Computed values

formula	symmetry	system	functional	remark	result
Lu3GeNb3WO16	P1	-	r2SCANh	-	net moment 0.00 μB/atom
Zn3BeAl8O16	P-4m2	-	r2SCAN meta-GGA	-	density 4.41 g/cm³; energy above competing phases 25 meV/atom; cohesive energy 5.90 eV/atom
Al12Mo12O35N	Cm	-	r2SCAN+U	-	calculated band gap with spin-orbit coupling 1.45 eV
Ag2HfO3	P31m	-	r2SCAN meta-GGA	-	net moment 0.00 μB/atom
YSc2CdN	P4/mmm	(100) surface	r2SCAN meta-GGA	-	surface energy 1.31 J/m2
LiNiSn	P63/mmc	-	r2SCAN meta-GGA	-	shear modulus 36 GPa; Young's modulus 96 GPa
Be13C5N2	R3m	-	r2SCAN meta-GGA	-	energy of formation -0.47 eV/atom
BaS	Cmcm	-	HSE06+D3	-	net moment 0.00 μB/atom
VTc2Sb	Fm-3m	(110) slab	r2SCAN+rVV10	-	work function 4.44 eV
Ti2GeO6	Ibam	-	HSEsol	-	calculated least direct gap 5.67 eV; calculated band gap with spin-orbit coupling 5.67 eV; density 2.52 g/cm³; energy above competing phases 124 meV/atom
NiCu2Sn3	P63/mmc	(21-30) surface, slab: large	RPBE	relaxed again to a volume 12% larger than its try's	adsorption energy of H by RPBE -0.16 eV; adsorption energy of S by RPBE -0.82 eV; adsorption energy of H less that of S by RPBE 0.67 eV
ThTe4	P4/nbm	-	HSE06 hybrid DFT	-	calculated band gap 1.05 eV
Hf17Ge18	P21	-	r2SCAN meta-GGA	-	energy of formation -0.64 eV/atom
Mn3FeNiBi2	Ima2	-	r2SCAN meta-GGA	-	shear modulus 34 GPa; Young's modulus 86 GPa
NaBeN	P63/mmc	-	HSE06 hybrid DFT	-	calculated band gap 2.28 eV
KMo3Se3	P63/m	-	HSE06 hybrid DFT	-	calculated band gap 0.00 eV